First-principles data

Compound & Symmetry & System & Functional & Remark & Result & experiment \\
\hline
SnGe$_2$SiO$_8$ & C2/m & neutral O interstitial, 36-atom cell & DFT-PBEsol & - & calculated widest gap near the Fermi level 2.077 eV; calculated gap between filled and empty levels 2.077 eV & - \\
HfTiCo2Sb2 & R3m & - & DFT-r2SCAN & - & calculated widest gap near the Fermi level 1.246 eV; calculated gap between filled and empty levels 1.246 eV & - \\
GeSi3O8 & Immm & Ga substituting for Ge, 1 in 4 & DFT-r2SCAN & - & calculated widest gap near the Fermi level 4.999 eV; calculated gap between filled and empty levels 0.000 eV & - \\
rhombohedral BaTiO3 & R3m & neutral Ba vacancy, 35-atom cell & DFT-PBEsol & - & calculated widest gap near the Fermi level 2.288 eV; calculated gap between filled and empty levels 0.000 eV & undoped BaTiO3 (perovskite, P4mm): band gap 3.3 eV (approximate) \\
GeSi$_5$N$_8$ & Pm & C at the N position (site 1 of 8), 6.25% C & DFT-HSE06 & - & calculated widest gap near the Fermi level 2.182 eV; calculated gap between filled and empty levels 1.961 eV; net spin moment of the cell 1 μB; largest spin moment on one atom 0.394 μB & - \\
W$_2$SSe$_3$ & P3m1 & Cl at the S position, 1 in 4 & rVV10 & - & calculated widest gap near the Fermi level 0.615 eV; calculated gap between filled and empty levels 0.000 eV & - \\
GaAlAsSb & P3m1 & under -2% of biaxial strain in the (0001) plane (on the ordered crystal's own axes) & DFT (LDA) & - & calculated widest gap near the Fermi level 0.289 eV; calculated gap between filled and empty levels 0.289 eV & - \\
InAlSb$_2$ & R3m & - & mBJ & - & calculated widest gap near the Fermi level 0.997 eV; calculated gap between filled and empty levels 0.997 eV & - \\
W$_3$MoO$_{12}$ & P4mm & N at the O position (site 5 of 6), 4.17% N & DFT-PBEsol & doubtful: the moment doesn't fit the electron count, so bands are partly filled on this k-mesh & calculated widest gap near the Fermi level 0.294 eV; calculated gap between filled and empty levels 0.000 eV & - \\
TaRuSb & F$\bar{4}$3m & neutral Ta antisite on the Sb site, 24-atom cell & HSE06@PBE & - & calculated widest gap near the Fermi level 0.886 eV; calculated gap between filled and empty levels 0.886 eV & - \\
CdZnTe$_2$ & P3m1 & In at the Cd position (site 2 of 3), 8.33% In & DFT-PBE & - & calculated widest gap near the Fermi level 0.665 eV; calculated gap between filled and empty levels 0.000 eV & - \\
SnMoS4 & P-6m2 & - & DFT-r2SCAN & - & calculated widest gap near the Fermi level 0.229 eV; calculated gap between filled and empty levels 0.229 eV & - \\
SnGeS$_2$ & - & Al at the Sn position in a sheet, 25% Al & HSE06@PBE & doubtful & calculated widest gap near the Fermi level 0.650 eV & - \\
GeSi2N4 & I-42d & neutral Si-on-Ge antisite, 28-atom cell & GFN1-xTB (tight binding) & - & calculated widest gap near the Fermi level 3.369 eV; calculated gap between filled and empty levels 3.369 eV & - \\
ZrSnSSe$_3$ & P3m1 & Br at the S position, 1 in 4 & PBE+D3(BJ) & - & calculated widest gap near the Fermi level 0.288 eV; calculated gap between filled and empty levels 0.000 eV & - \\
ZnN2H4Se & P21 & Cu substituting for Zn, 1 in 4 & WC & - & calculated widest gap near the Fermi level 2.240 eV; calculated gap between filled and empty levels 0.000 eV & - \\
GaSc$_3$O$_6$ & R$\bar{3}$ & - & HSEsol & - & calculated widest gap near the Fermi level 6.059 eV; calculated gap between filled and empty levels 6.059 eV & - \\
MgZn$_7$O$_8$ & Amm2 & Ga at the Zn position (site 3 of 4), 1 in 14 & r2SCAN+D3(BJ)-ATM & - & calculated widest gap near the Fermi level 1.300 eV; calculated gap between filled and empty levels 0.000 eV & - \\
Ag$_2$PbO$_2$ & C2/c & N at the O position, 12.5% N & PW91 & doubtful: the moment doesn't fit the electron count, so bands are partly filled on this k-mesh & calculated widest gap near the Fermi level 0.972 eV; calculated gap between filled and empty levels 0.000 eV & - \\
GeSi$_4$ & Cm & - & GFN1-xTB (tight binding) & - & calculated widest gap near the Fermi level 0.397 eV; calculated gap between filled and empty levels 0.397 eV & Si0.8Ge0.2 (alloy, amorphous): optical gap 1.62 eV (film, hydrogenated (a-Si1-xGex:H), glow discharge) \\
Ge$_3$Si$_3$N$_8$ & R3 & neutral Si-site vacancy, 28-atom cell & optB88-vdW & - & calculated widest gap near the Fermi level 1.720 eV; calculated gap between filled and empty levels 0.018 eV & - \\
Si5C4Ge & I-4 & In substituting for Si (4-fold site), 1 in 20 & r2SCAN+D3(BJ)-ATM & - & calculated widest gap near the Fermi level 1.125 eV; calculated gap between filled and empty levels 0.000 eV & - \\
Mg$_2$SSe & P$\bar{4}$m2 & - & BLYP+D3(BJ) & - & calculated widest gap near the Fermi level 3.111 eV; calculated gap between filled and empty levels 3.111 eV & - \\
MgZnSn4O10 & Amm2 & Sb substituting for Sn (site 1 of 2), 1 in 12 & PBE+D3(BJ) & - & calculated widest gap near the Fermi level 1.025 eV; calculated gap between filled and empty levels 0.000 eV & - \\
Cs2AgInCl6 double perovskite & Fm-3m & neutral Cs vacancy, 30-atom cell & DFT-PBE & - & calculated widest gap near the Fermi level 0.942 eV; calculated gap between filled and empty levels 0.000 eV & - \\
Na$_2$CoSnO$_4$ & C2/m & Al at the Co position, 1 in 4 & DFT-HSE06 & doubtful: the moment doesn't fit the electron count, so bands are partly filled on this k-mesh & calculated widest gap near the Fermi level 1.901 eV; calculated gap between filled and empty levels 0.000 eV; net spin moment of the cell 8.25 μB; largest spin moment on one atom 2.539 μB & - \\
CdBe$_4$S$_3$Se$_2$ & R3m & neutral O interstitial, 40-atom cell & r2SCAN+D3(BJ)-ATM & - & calculated widest gap near the Fermi level 2.192 eV; calculated gap between filled and empty levels 2.192 eV & - \\
cubic BaMnO$_3$ & - & neutral O interstitial, 40-atom cell & DFT-r2SCAN & - & calculated widest gap near the Fermi level 0.486 eV; calculated gap between filled and empty levels 0.486 eV & - \\
Cd$_3$Zn$_2$S$_4$Se & Cm & neutral S-site vacancy (site 2 of 4), 30-atom cell & DFT-PBE & - & calculated widest gap near the Fermi level 0.995 eV; calculated gap between filled and empty levels 0.995 eV & - \\
RbLiO & P6$_3$/mmc & - & DFT-HSE06 & - & calculated widest gap near the Fermi level 4.090 eV; calculated gap between filled and empty levels 4.090 eV & - \\
Mo2SSe3 & P3m1 & neutral Se-on-Mo antisite (next to 6 Se), 24-atom cell & DFT-HSE06 & - & calculated widest gap near the Fermi level 0.487 eV; calculated gap between filled and empty levels 0.286 eV & - \\
Ba$_2$GeSe$_2$Te$_2$ & P2$_1$/m & - & HSE06+D3(BJ) & - & calculated widest gap near the Fermi level 1.449 eV; calculated gap between filled and empty levels 1.449 eV & - \\